## decomposition of adsorbed SiCl2OC(CH3)(CHC(CH3)(O)) to adsorbed acetylacetonate and adsorbed SiCl2 on the ruthenium/silicon-terminated (110) face of RuSi in the CsCl structure, acac: acetylacetonate
harmonic transition-state theory on rev-vdW-DF2 results
remark: this method missed its lab check on barriers
log10 of the forward rate constant in s⁻¹ (200 °C): 1.2
log10 of the forward rate constant in s⁻¹ (300 °C): 3.2
log10 of the forward rate constant in s⁻¹ (400 °C): 4.7
log10 of the backward rate constant in s⁻¹ (300 °C, per site at unit coverages): 8.2

## the reaction C2H5* → CH3* + CH2* on Al/Sc-terminated Al3Sc(111)
harmonic transition-state theory on rev-vdW-DF2 results
remark: this method missed its lab check on barriers
log10 of the forward rate constant in s⁻¹ (200 °C): -5.0
log10 of the forward rate constant in s⁻¹ (300 °C): -1.8
log10 of the forward rate constant in s⁻¹ (400 °C): 0.5
log10 of the backward rate constant in s⁻¹ (300 °C, per site at unit coverages): -4.9